Task: estimate the rev-vdW-DF2 result for 1T-niobium disulfide (P-3m1, No. 164).
Answer: density of states within about 0.2 eV of the Fermi energy 0.575 states/eV per atom, avg. Fermi velocity v_F 4.597 10⁵ m/s and energy relative to the R3m phase 20.87 meV/atom

Task: estimate the DFT (r2SCAN) result for La2Sc4Sb2S (Cm, No. 8).
Answer: density of states within about 0.2 eV of the Fermi energy 0.902 states/eV per atom

Q: What does DFT (r2SCAN) give for Ru2Ta2C3 (C2/m, No. 12) (using the Cr2Ta2C3 cell parameters)?
A: The density of states within about 0.2 eV of the Fermi energy is 0.448 states/eV per atom, the modulus of rigidity (Hill average) is 144.6 GPa, the isotropic Young's modulus in the Voigt–Reuss–Hill (VRH) scheme is 384.5 GPa, the ν_VRH is 0.330, the longitudinal sound velocity v_l (polycrystalline) is 6.575 km s⁻¹ and the shear sound speed (polycrystalline) is 3.314 km s⁻¹.

Q: What does hybrid DFT (HSE06) give for HfZr4Zn5 (P4/mmm, No. 123) (+1.6% uniaxial strain parallel to [100])?
A: The density of states within about 0.2 eV of the Fermi energy is 0.196 states/eV per atom, the total energy per atom referenced to zero strain is 0.979 meV/atom and the uniaxial stress (tension positive) is 1.111 GPa.

Q: What does DFT-LDA give for CrMn2 (Fd-3m, No. 227) (using the WMn2 cell parameters)?
A: The density of states within about 0.2 eV of the Fermi energy is 1.663 states/eV per atom and the maximum spin magnetic moment on a single atom is 0.000 μB.

Task: estimate the DFT (r2SCAN) result for BaSrScTiO6 (F-43m, No. 216).
Answer: density of states within about 0.2 eV of the Fermi energy 0.600 states/eV per atom

Q: What does WC give for YSc2GaC (P4/mmm, No. 123)?
A: The density of states within about 0.2 eV of the Fermi energy is 0.264 states/eV per atom.

Task: estimate the DFT (r2SCAN) result for TaNb3AsP3 (Cm, No. 8) (P = 20 GPa).
Answer: density of states within about 0.2 eV of the Fermi energy 0.110 states/eV per atom

Task: estimate the N12 result for Ag7Cu (R-3m, No. 166) (under biaxial strain of -2% in the (0001) plane).
Answer: density of states within about 0.2 eV of the Fermi energy 0.262 states/eV per atom

Task: estimate the DFT (r2SCAN) result for Hf4Ru2NiGa (R-3m).
Answer: density of states within about 0.2 eV of the Fermi energy 0.649 states/eV per atom

Q: What does DFT (r2SCAN) give for YPt2Al (P63/mmc, No. 194)?
A: The density of states within about 0.2 eV of the Fermi energy is 0.524 states/eV per atom, the modulus of rigidity (Hill average) is 49.95 GPa, the isotropic Young's modulus in the Voigt–Reuss–Hill (VRH) scheme is 133.7 GPa, the elastic stiffness constant C11 is 213.0 GPa, the elastic stiffness constant C12 is 130.8 GPa and the elastic stiffness constant C13 is 95.08 GPa.

Q: What does WC give for Y5BSe4 (I4/m, No. 87)?
A: The density of states within about 0.2 eV of the Fermi energy is 0.342 states/eV per atom.

Task: estimate the hybrid DFT (HSE06) result for Mn4PtPd2Ni3 (P4mm) (remark: doubtful: it relaxed to a cell whose proportions differ from the given one's by over 8%).
Answer: density of states within about 0.2 eV of the Fermi energy 0.234 states/eV per atom, spin polarisation near the Fermi level 1.77 % and maximum spin magnetic moment on a single atom 4.254 μB

Q: What does DFT (r2SCAN) give for MnMo7 (P4/mmm, No. 123)?
A: The density of states within about 0.2 eV of the Fermi energy is 0.655 states/eV per atom, the spin polarisation near the Fermi level is 23.04 % and the maximum spin magnetic moment on a single atom is 2.941 μB.

Task: estimate the LAK result for Mg4IrPtAl2 (P-6m2, No. 187).
Answer: density of states within about 0.2 eV of the Fermi energy 0.426 states/eV per atom

Task: estimate the MS-PBEl result for PbCoS2 (P4/nmm, No. 129).
Answer: density of states within about 0.2 eV of the Fermi energy 0.327 states/eV per atom, spin polarisation near the Fermi level 3.61 % and maximum spin magnetic moment on a single atom 1.186 μB